Crystal; Space group; Case; Theory; Remark; ΔE_seg (site adjacent to the fault plane, nearest position, negative = segregation favored) [eV]
Cu; Fm-3m; phosphorus replacing copper at the intrinsic stacking fault on the (111) plane; RPBE on r2SCAN geometries; not checked against measurements; -0.101